## thermal ALD of NbSi$_{2}$ on Si-terminated NbSi$_{2}$(10$\bar{1}$2) using Nb(CH$_{3}$O)$_{5}$ and then SiH$_{2}$I$_{2}$, doses: 10 Pa for 2 s then 100 Pa for 10 s, with 5 s purges
a mean-field microkinetic model on r²SCAN+rVV10//rev-vdW-DF2 (worse than guessing on published processes) results
remark: this model missed its lab check; growth from the precursor alone may be false; the model has no sink for the precursor's carbon, so any that stays limits growth; some by-products' volatility is assumed; saturation is unsure, as dense layers rebuild the surface; self-limited growth, with solid SiO2 favoured; not yet steady
net Nb growth per cycle (200 °C): 0.30 atoms/nm²
net Si growth per cycle (200 °C): 0.61 atoms/nm²